{"formula": "Ba2CaUO6", "sg": "P21/c", "xc": "r²SCAN", "ratio of the lattice thermal conductivity in r2SCAN at 300 K in the best direction to that in the worst": 1.2, "lattice thermal conductivity in r2SCAN at 300 K in the worst direction [W/(m K)]": 1.40, "mean width of the phonons, as a share of their frequency, in r2SCAN at 300 K [%]": 4.4, "lattice thermal conductivity in its best direction at 300 K by the Boltzmann equation in r2SCAN [W/(m K)]": 1.62, "free path beyond which half of the heat is carried at 300 K by the Boltzmann equation in r2SCAN [nm]": 11.2, "mean lattice thermal conductivity with one isotope of each element at 300 K by the Boltzmann equation in r2SCAN [W/(m K)]": 1.53}
{"formula": "B₂C₂Ca", "sg": "I4/mcm", "xc": "r²SCAN", "ratio of the lattice thermal conductivity in r2SCAN at 300 K in the best direction to that in the worst": 3.2, "lattice thermal conductivity in r2SCAN at 300 K in the worst direction [W/(m K)]": 14.26, "mean width of the phonons, as a share of their frequency, at 300 K by the Boltzmann equation in r2SCAN [%]": 0.5, "lattice thermal conductivity in its best direction at 300 K by the Boltzmann equation in r2SCAN [W/(m K)]": 45.28, "free path beyond which half of the heat is carried at 300 K by the Boltzmann equation in r2SCAN [nm]": 27.2, "mean lattice thermal conductivity with one isotope of each element at 300 K by the Boltzmann equation in r2SCAN [W/(m K)]": 39.08}
{"formula": "clinopyroxene ZnSiO3", "sg": "C2/c", "xc": "r²SCAN", "ratio of the lattice thermal conductivity in r2SCAN at 300 K in the best direction to that in the worst": 2.7, "lattice thermal conductivity in r2SCAN at 300 K in the worst direction [W/(m K)]": 2.13, "mean width of the phonons, as a share of their frequency, in r2SCAN at 300 K [%]": 3.0, "lattice thermal conductivity in its best direction at 300 K by the Boltzmann equation in r2SCAN [W/(m K)]": 5.79, "free path beyond which half of the heat is carried at 300 K by the Boltzmann equation in r2SCAN [nm]": 7.6, "mean lattice thermal conductivity with one isotope of each element at 300 K by the Boltzmann equation in r2SCAN [W/(m K)]": 3.45}
{"formula": "AlP₂RbZn", "sg": "Cccm", "xc": "r²SCAN", "ratio of the lattice thermal conductivity in r2SCAN at 300 K in the best direction to that in the worst": 2.8, "lattice thermal conductivity in r2SCAN at 300 K in the worst direction [W/(m K)]": 1.19, "mean width of the phonons, as a share of their frequency, in r2SCAN at 300 K [%]": 2.5, "lattice thermal conductivity in its best direction at 300 K by the Boltzmann equation in r2SCAN [W/(m K)]": 3.37, "free path beyond which half of the heat is carried at 300 K by the Boltzmann equation in r2SCAN [nm]": 11.9, "mean lattice thermal conductivity with one isotope of each element at 300 K by the Boltzmann equation in r2SCAN [W/(m K)]": 2.37}